- rhombohedral TlBiF6 [R-3]: GGA-PBEsol (remark: doubtful: it relaxed to a cell whose proportions differ from the given one's by over 8%) directional harmonic mean hole mass ⟨1/m_h*⟩⁻¹ 1.156 mₑ, shear modulus (VRH average) 10.02 GPa, Young's modulus E in the Hill approximation 21.39 GPa, elastic modulus C11 17.74 GPa, elastic modulus C12 -5.32 GPa
- tetragonal SnTiBa2O6 [P4/mmm]: TASK (remark: doubtful) directional harmonic mean hole mass ⟨1/m_h*⟩⁻¹ 1.202 mₑ
- C4H4N8O2 [P21/c]: rVV10 directional harmonic mean hole mass ⟨1/m_h*⟩⁻¹ 2.985 mₑ
- tetragonal aluminium selenide [I41md]: WC directional harmonic mean hole mass ⟨1/m_h*⟩⁻¹ 0.537 mₑ
- orthorhombic ZnCs2Si [Cmcm], -3% biaxial strain in the (001) plane: r²SCAN directional harmonic mean hole mass ⟨1/m_h*⟩⁻¹ 0.520 mₑ, energy relative to the unstrained structure 6.333 meV per atom, average in-plane stress (tensile positive) -0.946 GPa
- tetragonal VTlCsF2Br4 [I-4m2]: r²SCAN (remark: doubtful) directional harmonic mean hole mass ⟨1/m_h*⟩⁻¹ 1.314 mₑ
- trigonal BiMgKBr6 [P312], at 3 GPa: r²SCAN (remark: doubtful) directional harmonic mean hole mass ⟨1/m_h*⟩⁻¹ 2.503 mₑ
- RuAsS [P21], on the lattice of RuAsSe: HSE (remark: doubtful) directional harmonic mean hole mass ⟨1/m_h*⟩⁻¹ 1.613 mₑ